| crystal | system | method | remark | common logarithm of the rate coefficient for the reverse process (per second) at 250 °C |
|---|---|---|---|---|
| pristine W(110) | reaction Mo(C6H6)2 → C12H11Mo* + H* (by C-H scission) at a full inhibitor layer of (dimethylamino)trimethylsilane (bound by SiMe3(NMe2) → SiC5H14N* + ½ H2; 2.0 per nm²), supercell area 1.48 nm², p_gas = 10 Pa | transition-state theory on optB88-vdW//r2SCAN+rVV10 | not checked against measurements; no path to this product was searched; the inhibitors move aside, over an unknown barrier; with estimated vibrations | -12.9 |